DFT results

1. SnSi2Ge3 (Cmc21), (110) surface, 7.9 Å film, hydrogen-capped: DFT-LDA ionization energy 4.6 eV
2. Mg6ZnAl (P-6m2, no. 187), neutral Al-site vacancy, 48-atom supercell, referenced to the pure elements: MACE-MPA-0 (machine-learned potential) defect formation energy 0.8 eV
3. Fe3CoPt2Ni6 (Pm, no. 6): DFT (PBEsol) net moment 1.1 μB/atom
4. LaY2ScP4 (P2/m, no. 10), Si substitutional on P (next to 1 La, 2 Sc and 3 Y), sublattice concentration 1/16: r2SCAN meta-GGA substitution energy 2.8 eV